| Formula | Symmetry | Theory | Remark | Enthalpy of mixing ΔH_mix from the R3m end members PbZrS₃ and PbZrSe₃ [meV atom⁻¹] |
|---|---|---|---|---|
| ordered PbZrSe₂.₅S₀.₅ | #6 | SevenNet-l3i5 (machine-learned potential) | doubtful: it includes the strain energy of another functional's geometry | -4.599 |